Computed values

Calculations on V_O close to the interface of SiO$_{2}$ with unstrained Si$_{0.75}$Ge$_{0.25}$(001) (d = 3.1 Å from interface 1 into a-SiO$_{2}$, local coordination 2 × Si) with TASK (remark: one site in one model; one charge is only metastable; not converged with the cell's size; the same calculation in HSE06 missed its lab check) yield an E$_{t}$ − E$_{v}$ (+2/+1), Si$_{0.75}$Ge$_{0.25}$ of -0.86 eV and an E$_{t}$ − E$_{v}$ (+2/0), Si$_{0.75}$Ge$_{0.25}$ of -1.76 eV.